DFT results

A neutral W vacancy (site 1 of 2) in W2Ru3Co3 in P-6m2 (24-atom cell) was studied in HSE06, where its N(E) within ~0.4 eV of EF equals 0.470 states/eV per atom, its spin polarisation near the Fermi level equals -6.25 %, its M_tot per cell equals 15.88 Bohr magnetons and its maximum atom-resolved spin moment equals 2.111 Bohr magnetons.
A Ge substitutional on Sn (GeSn) in PdAgSn₄ in No. 123 (sublattice concentration 1/16) was studied in HSEsol, where its N(E) within ~0.4 eV of EF equals 0.408 states/eV per atom.
Within PBEsol, MoSn₂O₆ in No. 136 (remark: doubtful: the moment doesn't fit the electron count, so bands are partly filled on this k-mesh) is found to have a N(E) within ~0.4 eV of EF of 0.348 states/eV per atom, a spin polarisation near the Fermi level of 27.24 % and a maximum atom-resolved spin moment of 0.708 Bohr magnetons.
Within SG4, Zr₂CuAs₄ in No. 115 is found to have a N(E) within ~0.4 eV of EF of 0.275 states/eV per atom.